First-principles data

Within ωB97M-V/SMD//B3LYP-D4, aqueous SiH(CH3)2-H (before any attack on the bond shown by the dash) is found to have a WBI(Si–H_leaving) of 0.93, an IAO partial charge of the central Si of 1.04 e, an IAO partial charge of the leaving hydrogen atom of -0.18 e, a HOMO energy level (E$_{HOMO}$) of -10.871 eV and a lowest unoccupied molecular orbital (LUMO) energy (state may be diffuse) of 1.347 eV.

Within ωB97M-V/SMD//B3LYP-D4, the second transition state in the aqueous cleavage of the Si-H bond of Si(CH3)3-H (a cluster model of hydrogen-rich SiC or SiCO) by F⁻ (3 further explicit waters, etchant at 1 mol/L, associative path; at this point: Si-H breaks) is found to have a WBI(Si–H_leaving) of 0.14, an IAO partial charge of the central Si of 1.57 e and an IAO partial charge of the leaving hydrogen atom of -0.51 e.

the intermediate in the aqueous oxidation of the Si-H bond of SiH2(SiH3)-H (a cluster model of silicon) by H2O2 with F⁻ (3 further explicit waters, etchant at 1 mol/L, its parts already together, multistep oxidation; at this point: adduct) was studied in ωB97M-V/SMD//B3LYP-D4, where its WBI(Si–H_leaving) equals 0.81, its IAO partial charge of the central Si equals 0.49 e, its IAO partial charge of the leaving hydrogen atom equals -0.26 e and its Wiberg bond index (WBI) for the new Si-F bond equals 0.20.

the second transition state in the aqueous cleavage of the Si-H bond of Si(OSiH3)(SiH3)2-H (a cluster model of silicon's native oxide) by HF2⁻ with NH4⁺ (3 further explicit waters, etchant at 1 mol/L, its parts already together, associative path; at this point: Si-H breaks and H transfer) was studied in ωB97M-V/SMD//B3LYP-D4, where its WBI(Si–H_leaving) equals 0.30, its IAO partial charge of the central Si equals 0.97 e and its IAO partial charge of the leaving hydrogen atom equals -0.30 e.

the second intermediate in the aqueous oxidation of the Si-H bond of SiF3-H by H2O2 with NH3 (3 further explicit waters, etchant at 1 mol/L, its parts already together, multistep oxidation; at this point: adduct) was studied in ωB97M-V/SMD//B3LYP-D4, where its WBI(Si–H_leaving) equals 0.77, its IAO partial charge of the central Si equals 1.70 e and its IAO partial charge of the leaving hydrogen atom equals -0.29 e.

the first intermediate in the aqueous cleavage of the Si-H bond of SiF3-H by OH⁻ with N(CH3)4⁺ (3 further explicit waters, etchant at 1 mol/L, its parts already together, associative path; at this point: adduct) was studied in ωB97M-V/SMD//B3LYP-D4, where its WBI(Si–H_leaving) equals 0.82, its IAO partial charge of the central Si equals 1.75 e, its IAO partial charge of the leaving hydrogen atom equals -0.26 e and its Wiberg bond index (WBI) for the new Si-O bond equals 0.70.

Within ωB97M-V/SMD//B3LYP-D4, the third transition state in the aqueous oxidation of the Si-H bond of SiF3-H by peracetic acid with HF (3 further explicit waters, etchant at 1 mol/L, its parts already together, multistep oxidation; at this point: H-O forms, Si-H breaks and O-O breaks) is found to have a WBI(Si–H_leaving) of 0.60, an IAO partial charge of the central Si of 1.80 e and an IAO partial charge of the leaving hydrogen atom of -0.22 e.

the second transition state in the aqueous oxidation of the Si-H bond of SiH2(NH2)-H (a cluster model of hydrogen-rich nitride or polysilazane) by HO2⁻ (3 further explicit waters, etchant at 1 mol/L, multistep oxidation; at this point: H transfer) was studied in ωB97M-V/SMD//B3LYP-D4, where its WBI(Si–H_leaving) equals 0.88, its IAO partial charge of the central Si equals 0.97 e and its IAO partial charge of the leaving hydrogen atom equals -0.23 e.